## amorphous InGaZnO4 (cooled at 270 K/ps), O atom (bonded to 2 In and 1 Ga; 3.63 Å from the defect) at an O vacancy holding one H (charge +1; as H on metal; the missing O was bonded to 2 In and 2 Ga; nearest metals Ga at 1.8 Å, In at 2.1 Å, Ga at 2.3 Å, In at 2.5 Å and In at 3.6 Å)
r²SCAN results
remark: not checked against measurements; a learned potential made the glass; without the cell's charged background, about 0.2 eV higher per unit of positive charge; with the core hole its sign may differ
initial-state contribution to the O 1s binding energy shift from the average over O atoms in the defect-free film: 0.00 eV
O 1s binding energy shift without final-state effects, relative to the same atom in the absence of the defect: 0.11 eV

## alpha-quartz silicon dioxide (P3$_{2}$21), germanium-on-silicon substitution adjacent to a carbon-on-silicon substitution, charge +1, spin 1/2, about C1 symmetry, nucleus: O with 2 Si at 1.60 to 1.62 Å, 2.57 Å from the atom with the most spin
HSE results
isotropic ¹⁷O HFCC: -2.82 MHz
electron–nuclear dipolar coupling constant T for ¹⁷O (A∥ = A$_{iso}$ + 2T): -9.78 MHz
oxygen-17 quadrupole coupling constant (QCC): -5.28 MHz
η$_{Q}$: 0.43
Voronoi spin population of the atom: 0.050 electrons
local s-channel spin population (PAW-sphere projection): 0.001 electrons